| crystal | space group | method | result |
|---|---|---|---|
| BiSF | P6₃mc, #186 | DFT (r2SCAN) | EFG tensor eigenvalue V_zz for Bi -10.7 ×10²¹ V/m²; quadrupole asymmetry parameter for bismuth 0.00; Bi NQCC (absolute value) 109 MHz; max. NQR freq. (Bi) 18.1 MHz; EFG tensor eigenvalue V_zz for S -2.10 ×10²¹ V/m²; quadrupole asymmetry parameter for sulfur 0.00 |
| K2NiRh3F12 | R-3m | r2SCAN+U | EFG tensor eigenvalue V_zz for K 0.22 ×10²¹ V/m²; quadrupole asymmetry parameter for potassium 0.00; K NQCC (absolute value) 0.314 MHz; max. NQR freq. (K) 0.157 MHz; EFG tensor eigenvalue V_zz for Ni 0.70 ×10²¹ V/m²; quadrupole asymmetry parameter for nickel 0.00 |
| C9H10ClNO3 | Cc | r2SCAN+rVV10 | EFG tensor eigenvalue V_zz for N -5.83 ×10²¹ V/m²; quadrupole asymmetry parameter for nitrogen 0.24; N NQCC (absolute value) 2.88 MHz; max. NQR freq. (N) 2.34 MHz; EFG tensor eigenvalue V_zz for Cl 35.6 ×10²¹ V/m²; quadrupole asymmetry parameter for chlorine 0.03 |
| Y₅Ga₂ | C2/c, #15 | DFT (r2SCAN) | EFG tensor eigenvalue V_zz for Ga 4.20 ×10²¹ V/m²; quadrupole asymmetry parameter for gallium 0.88; Ga NQCC (absolute value) 17.4 MHz; max. NQR freq. (Ga) 9.73 MHz |
| K₂(H₆TeO₆)(NO₃)₂·2H₂O | P2₁/c, #14 | DFT (r2SCAN) | EFG tensor eigenvalue V_zz for K 0.69 ×10²¹ V/m²; quadrupole asymmetry parameter for potassium 0.64; K NQCC (absolute value) 1.01 MHz; max. NQR freq. (K) 0.540 MHz; EFG tensor eigenvalue V_zz for N 0.42 ×10²¹ V/m²; quadrupole asymmetry parameter for nitrogen 0.39 |
| K₃La₂AcSe₆ | C2/m, #12 | r2SCAN+rVV10 | EFG tensor eigenvalue V_zz for La 3.55 ×10²¹ V/m²; quadrupole asymmetry parameter for lanthanum 0.02; La NQCC (absolute value) 17.7 MHz; max. NQR freq. (La) 3.79 MHz; EFG tensor eigenvalue V_zz for Ac 11.4 ×10²¹ V/m²; quadrupole asymmetry parameter for actinium 0.02 |
| C₈H₁₀Cl₆Mo₂O₅S | P1̄, #2 | r2SCAN+rVV10 | EFG tensor eigenvalue V_zz for S -6.13 ×10²¹ V/m²; quadrupole asymmetry parameter for sulfur 0.64; S NQCC (absolute value) 10.3 MHz; max. NQR freq. (S) 5.48 MHz |
| Sr2LaCu3O6 | P4/mmm | r2SCAN+U | EFG tensor eigenvalue V_zz for Sr 5.96 ×10²¹ V/m²; quadrupole asymmetry parameter for strontium 0.00; Sr NQCC (absolute value) 44.0 MHz; max. NQR freq. (Sr) 7.33 MHz; EFG tensor eigenvalue V_zz for La -14.4 ×10²¹ V/m²; quadrupole asymmetry parameter for lanthanum 0.00 |
| bismuth iron oxide | P4mm, #99 | r2SCAN+U | EFG tensor eigenvalue V_zz for Bi -23.3 ×10²¹ V/m²; quadrupole asymmetry parameter for bismuth 0.00; Bi NQCC (absolute value) 238 MHz; max. NQR freq. (Bi) 39.6 MHz; EFG tensor eigenvalue V_zz for Fe -4.23 ×10²¹ V/m²; quadrupole asymmetry parameter for iron 0.00 |
| CuCoP₂O₇ | P1, #1 | r2SCAN+U | EFG tensor eigenvalue V_zz for Cu -18.1 ×10²¹ V/m²; quadrupole asymmetry parameter for copper 0.49; Cu NQCC (absolute value) 96.2 MHz; max. NQR freq. (Cu) 50.0 MHz; EFG tensor eigenvalue V_zz for Co 8.68 ×10²¹ V/m²; quadrupole asymmetry parameter for cobalt 0.86 |
| Fe₅Co₂ | P1̄, #2 | DFT (r2SCAN) | EFG tensor eigenvalue V_zz for Co -1.92 ×10²¹ V/m²; quadrupole asymmetry parameter for cobalt 0.95; Co NQCC (absolute value) 19.5 MHz; max. NQR freq. (Co) 3.77 MHz |
| CoSF | P2/m, #10 | DFT (r2SCAN) | EFG tensor eigenvalue V_zz for S 20.4 ×10²¹ V/m²; quadrupole asymmetry parameter for sulfur 0.09; S NQCC (absolute value) 34.3 MHz; max. NQR freq. (S) 17.2 MHz; EFG tensor eigenvalue V_zz for F -8.14 ×10²¹ V/m²; quadrupole asymmetry parameter for fluorine 0.15 |